- Y2Al(001) surface [Pnma, No. 62], t_film = 9.4 Å: optB88-vdW density of states within about 0.2 eV of the Fermi level 1.176 states/eV per atom
- Mg4Rh2Ag3(10-10) surface [P-3m1, No. 164], t_film = 7.7 Å: r2SCAN+rVV10 density of states within about 0.2 eV of the Fermi level 0.417 states/eV per atom
- Hf2Zr2CN(100) surface [Cmmm, No. 65], t_film = 11.3 Å: r2SCAN+SOC density of states within about 0.2 eV of the Fermi level 0.653 states/eV per atom
- Hf3RhCu2(101) surface [P4/mmm, No. 123], t_film = 9.2 Å: mBEEF density of states within about 0.2 eV of the Fermi level 0.986 states/eV per atom
- Sc3Rh2(0001) surface [P-3m1, No. 164], t_film = 11.0 Å: DFT-HSE06 (remark: doubtful) density of states within about 0.2 eV of the Fermi level 0.642 states/eV per atom
- Mg3Y3Zn2Al [P-62m, No. 189]: HISS density of states within about 0.2 eV of the Fermi level 0.365 states/eV per atom
- cubic ZrAl3: DFT-PBEsol density of states within about 0.2 eV of the Fermi level 0.460 states/eV per atom, mean Fermi velocity 7.105 10⁵ m/s
- Ti4RhPd(101) surface [P4/mmm, No. 123], t_film = 11.6 Å: HSE12s density of states within about 0.2 eV of the Fermi level 0.561 states/eV per atom
- MnPt7Si2(100) surface [I4/mmm, No. 139], t_film = 7.9 Å: DFT-PBEsol (remark: not the ground state) density of states within about 0.2 eV of the Fermi level 0.581 states/eV per atom, spin polarisation near the Fermi level 3.01 %, largest spin moment on one atom 4.021 μB
- TiVRuSn(110) surface [F-43m, No. 216], t_film = 4.4 Å: DFT-r2SCAN density of states within about 0.2 eV of the Fermi level 0.600 states/eV per atom, spin polarisation near the Fermi level 55.80 %, largest spin moment on one atom 2.386 μB
- La3AuGa2(110) surface [P4/mmm, No. 123], t_film = 5.3 Å: WC density of states within about 0.2 eV of the Fermi level 1.177 states/eV per atom
- SrRuRhP2(100) surface [I-4m2, No. 119], t_film = 7.9 Å: vdW-DF3-opt2 density of states within about 0.2 eV of the Fermi level 0.520 states/eV per atom